According to DFT (LDA), ilmenite-type MgGeO3 (R-3) (remark: doubtful: it includes the strain energy of another functional's geometry) has a ΔE_f of -2.50 eV atom⁻¹. When MgGeO3 (phase not stated) is measured, the formation enthalpy is -1208.3 kJ/mol (298 K).
At the optB86b-vdW level, Pt7Cu intermetallic (Fm-3m) shows a ΔE_f of -0.07 eV atom⁻¹.
According to PBEsol+D3(BJ), Sr2AgSb (strontium silver antimonide) (R-3m) has a ΔE_f of -0.72 eV atom⁻¹.
According to r2SCAN+rVV10, CoNiB2 (Pmn21) has a ΔE_f of -0.28 eV atom⁻¹.
According to DFT-r2SCAN, As1 Ba3 Na3 Sb2 (P-62m) has a ΔE_f of -1.06 eV atom⁻¹.
According to rMS-RPBEl, Al2 Ba2 Mo1 O9 Sr1 (P-3m1) has a ΔE_f of -2.59 eV atom⁻¹.
At the DFT-HSE06 level, Cd5S3Se2 (R-3m) shows a ΔE_f of -0.63 eV atom⁻¹.
At the DFT (LDA) level, AgAuAl2S4 (silver gold aluminum sulfide) (I-4) shows a ΔE_f of -0.77 eV atom⁻¹.
At the DFT-r2SCAN level, CaCdAg4 intermetallic (F-43m) shows a ΔE_f of -0.19 eV atom⁻¹.
At the r2SCAN+rVV10 level, Mg6In2C (P4/mmm) shows a ΔE_f of -0.05 eV atom⁻¹.
According to DFT-HSE06, AuCuGa2O4 (P-6m2) has a ΔE_f of -1.31 eV atom⁻¹.
According to DFT-r2SCAN, LaLuTa2O8 (lanthanum lutetium tantalum oxide) (C2) has a ΔE_f of -3.50 eV atom⁻¹.
At the rev-vdW-DF2 level, Mg2CdHg4Te7 (magnesium cadmium mercury telluride) (R3m) (remark: doubtful: it includes the strain energy of another functional's geometry) shows a ΔE_f of -0.33 eV atom⁻¹.
At the DFT-PBEsol level, MgHfF6 (magnesium hafnium fluoride) (Fm-3m) (remark: doubtful: two programs disagree under PBEsol) shows a ΔE_f of -3.71 eV atom⁻¹.
According to DFT-r2SCAN, BaLaCuSe4 (barium lanthanum copper selenide) (I4mm) has a ΔE_f of -1.56 eV atom⁻¹.
At the PET-MAD-S 1.6 (machine-learned potential) level, AgAlTe2 (silver aluminum telluride) (Pmn21) shows a ΔE_f of -0.37 eV atom⁻¹.